Crystal	Case	Theory	Remark	Surface work function prior to functionalisation [eV]
adsorbate-free θ-phase TaN(0001) with Ta as the top layer	ordered monolayer of the thiol C8H18S (R-SH → RS* + ½ H2, R = octyl), 3.84 molecules per nm², 2 per cell	r2SCAN+rVV10 on rev-vdW-DF2 geometries	not checked against measurements	5.24
unmodified ruthenium (0001)	ordered monolayer of C6H6O (R-OH → RO* + ½ H2, R = phenyl), 3.17 molecules per nm², 1 per cell	rev-vdW-DF2	not checked against measurements	5.35
unmodified tantalum (110)	ordered monolayer of the sulfonic acid C4H10O3S (R-SO3H → RSO3* + ½ H2, R = butyl), 3.72 molecules per nm², 2 per cell	optB88-vdW on rev-vdW-DF2 geometries	not checked against measurements; noisy by about 0.05 eV	4.99
unmodified copper (100)	ordered monolayer of the alcohol C8H18O (R-OH → RO* + ½ H2, R = octyl), 3.94 molecules per nm², 1 per cell	optB88-vdW on rev-vdW-DF2 geometries	not checked against measurements; noisy by about 0.05 eV	4.82
clean RuO2(110) surface	ordered monolayer of the alcohol C12H26O (R-OH → RO* + H*, R = dodecyl, H* on a surface anion), 2.55 molecules per nm², 1 per cell	BEEF-vdW on rev-vdW-DF2 geometries	not checked against measurements; r2SCAN+rVV10's magnetism here may be an artefact	5.78
unmodified titanium (0001)	ordered monolayer of the thiol C4H10S (R-SH → RS* + ½ H2, R = butyl), 5.39 molecules per nm², 2 per cell	r2SCAN+rVV10 on rev-vdW-DF2 geometries	not checked against measurements; r2SCAN+rVV10's magnetism here may be an artefact	4.63
unmodified iridium (111)	ordered monolayer of the phosphonic acid C11H25O4P (R-PO(OH)2 → RPO3H* + ½ H2, R = 11-hydroxyundecyl), 5.24 molecules per nm², 1 per cell	BEEF-vdW on rev-vdW-DF2 geometries	not checked against measurements	5.72
bare TiN(100)	ordered monolayer of C6H6O (R-OH → RO* + ½ H2, R = phenyl), 3.2 molecules per nm², 2 per cell	optB88-vdW on rev-vdW-DF2 geometries	not checked against measurements; noisy by about 0.05 eV	3.19
unmodified molybdenum (110)	ordered monolayer of the carboxylic acid C8H8O2 (R-COOH → RCOO* + ½ H2, R = benzyl), 4.77 molecules per nm², 2 per cell	r2SCAN+rVV10 on rev-vdW-DF2 geometries	not checked against measurements	4.75
unmodified cobalt (0001)	ordered monolayer of the carboxylic acid C8H8O2 (R-COOH → RCOO* + ½ H2, R = benzyl), 3.17 molecules per nm², 1 per cell	optB88-vdW on rev-vdW-DF2 geometries	not checked against measurements; noisy by about 0.05 eV	5.23
unmodified aluminum (111)	ordered monolayer of C6H6O (R-OH → RO* + ½ H2, R = phenyl), 4.84 molecules per nm², 2 per cell	rev-vdW-DF2	not checked against measurements	4.24
unmodified silver (111)	ordered monolayer of the thiol C11H22S (R-SH → RS* + ½ H2, R = undec-10-enyl), 4.63 molecules per nm², 1 per cell	BEEF-vdW on rev-vdW-DF2 geometries	not checked against measurements	4.65
clean RuAl(110) surface	ordered monolayer of the phosphonic acid C18H39O3P (R-PO(OH)2 → RPO3H* + ½ H2, R = octadecyl), 3.99 molecules per nm², 1 per cell	optB88-vdW on rev-vdW-DF2 geometries	not checked against measurements; r2SCAN+rVV10's magnetism here may be an artefact; noisy by about 0.05 eV	4.91
unmodified platinum (111)	ordered monolayer of the phosphonic acid C7H9O3P (R-PO(OH)2 → RPO3H* + ½ H2, R = benzyl), 3.75 molecules per nm², 1 per cell	BEEF-vdW on rev-vdW-DF2 geometries	not checked against measurements	5.92
unmodified rhodium (111)	ordered monolayer of the alcohol C18H38O (R-OH → RO* + ½ H2, R = octadecyl), 4.02 molecules per nm², 1 per cell	optB88-vdW on rev-vdW-DF2 geometries	not checked against measurements; noisy by about 0.05 eV	5.46
unmodified gold (111)	ordered monolayer of the phosphonic acid C7H9O3P (R-PO(OH)2 → RPO3H* + ½ H2, R = benzyl), 3.43 molecules per nm², 1 per cell	optB88-vdW on rev-vdW-DF2 geometries	not checked against measurements; noisy by about 0.05 eV; without the herringbone reconstruction	5.47
unmodified niobium (110)	ordered monolayer of the thiol C18H38S (R-SH → RS* + ½ H2, R = octadecyl), 4.34 molecules per nm², 1 per cell	optB88-vdW on rev-vdW-DF2 geometries	not checked against measurements; noisy by about 0.05 eV	4.71
bare Re(0001)	ordered monolayer of the amine C6H7N (R-NH2 → RNH2*, R = phenyl), 4.36 molecules per nm², 2 per cell	rev-vdW-DF2	not checked against measurements	5.28
bare ZrN(100)	ordered monolayer of the carboxylic acid C5H10O2 (R-COOH → RCOO* + ½ H2, R = butyl), 3.82 molecules per nm², 2 per cell	optB88-vdW on rev-vdW-DF2 geometries	not checked against measurements; noisy by about 0.05 eV	2.70
clean NiAl(110) surface	ordered monolayer of the carboxylic acid C7HF5O2 (R-COOH → RCOO* + ½ H2, R = pentafluorophenyl), 3.46 molecules per nm², 2 per cell	optB88-vdW on rev-vdW-DF2 geometries	not checked against measurements; noisy by about 0.05 eV	4.89